With PBEsol, we obtain for ordered Ta₀.₂₅Nb₀.₇₅ (Fm-3m, #225) a density ρ of 10.89 g/cm³, a mean nearest-neighbour (NN) spacing of 2.834 Å, an a-axis lattice constant of 6.545 Å and an average distance from the Nb site to its 8 nearest neighbors of 2.834 Å. With LDA, we obtain for Ag₂Cu₂PF (P4mm, #99) (at 10 GPa) an a-axis lattice constant of 3.692 Å, a cell length c of 5.562 Å, a density ρ of 8.605 g/cm³, a mean nearest-neighbour (NN) spacing of 2.267 Å, a shortest F nearest-neighbour distance of 2.235 Å and a d_max from F to its first coordination shell of 2.347 Å. With PET-MAD-S 1.6 (machine-learned potential), we obtain for SnGe2Si7 (R3m) a formation energy per atom of 0.06 eV/atom. Calculations on ReMn₂Si (Fm-3m, #225) with PET-OMat-S (machine-learned potential) yield a volume per atom of 11.9 Å³ per atom.